First-principles data

compound, system, theory, remark, "sum of the infrared intensities of their stretching vibrations after the step, for light polarized along the surface normal [km/mol]"
Si(110) surface with all other sites capped by H, "cell's unreacted Si-H bonds (7, held in place) around the step Cl* + H* → HCl(g) (at two bonded surface atoms (Ge-Cl and Ge-H)), lateral cell size 1.3 nm²", PBEsol Born charges, "not checked against measurements; the product may have lower forms; rough, from few k-points", 49